First-principles data

amorphous HfO<sub>2</sub> with 6.7 OH per 100 Å² of surface, reaction OH* + aniline → NHPh* + H2O, slab cell with a surface area of 1.19 nm² by optB88-vdW//r²SCAN+rVV10 (remark: not checked against measurements; one patch of a glass that a learned potential made) → reaction energy (from the separated reactants to the adsorbed products) -0.36 eV, reaction energy (from the separated reactants to the separated products) 0.29 eV, desorption energy of the gaseous product 0.65 eV
the reaction Ir(hfac)* + O* → Ir(CF3C(O)CC(CF3)O)* + OH* on Ir(211), hfac: hexafluoroacetylacetonate by optB88-vdW//rev-vdW-DF2 (remark: this method puts whole depositions too far uphill) → reaction energy (each species adsorbed separately) 0.05 eV